Simulation summary

| formula | case | functional | remark | result |
|---|---|---|---|---|
| O vacancy with added 2 H near the interface of SiO2 on Si(001) (model 2) | 0.8 Å from interface 1 on the Si side | HISS | one site in one model; not checked against measurements | E_bind(2 H) referenced to free atoms, positive for binding, q = 0 for both initial and final states 4.68 eV; E_bind (positive = bound) referenced to 2 H atoms in vacuum, E_F = E_V of Si 4.68 eV; binding energy vs. 2 free H atoms (bound if > 0), Fermi energy at the centre of the Si gap 4.68 eV; energy released on binding 2 free H atoms, E_F = E_CBM of Si 4.68 eV |
| V_O–2H complex near the Al2O3/GaN(0001) interface | a-Al2O3/GaN(0001) Ga-face, interface 1, 2.7 Å into the a-Al2O3 | DFT-HSE06 | one site in one model; a nearby site is lower; a lower state of another sort isn't counted; not checked against measurements | E_bind(2 H) referenced to free atoms, positive for binding, q = 0 for both initial and final states 5.50 eV |
| an O vacancy with added 2 H near the interface of monoclinic HfO2(001) on amorphous SiO2 | 0.7 Å into the monoclinic HfO2 from interface 1 | DFT-HSE06 | one site in one model; the passivant doesn't stay bonded at the defect; a nearby site is lower; a lower state of another sort isn't counted; its depth differs with its charge; not checked against measurements | binding energy (positive if bound) relative to 2 free H atoms (Fermi level at the VBM of monoclinic HfO2) 9.61 eV |
| V_O–2H complex near the o-Hf0.5Zr0.5O2(100)/a-Al2O3 interface | 0.0 Å into the a-Al2O3 from interface 1 | DFT-HSE06 | one site in one model; a lower structure may be missing; not checked against measurements | E_bind(2 H) referenced to free atoms, positive for binding, q = +2 for both initial and final states 4.96 eV |